Computed values

At the r²SCAN+rVV10 level, the (011) surface of Sr2MgCu2 [Immm] shows a surface energy of 0.67 J/m2. At the r²SCAN level, wurtzite-derived Zn3WN4 (110) shows a surface energy of 1.03 J/m2. At the r²SCAN level, Y15WO18(O2)7 (110) [Cm] (remark: may be polar) shows a surface energy of 0.94 J/m2. According to r²SCAN, Sr9Sn3O2 (01-12) [P-3m1] has a surface energy of 0.56 J/m2.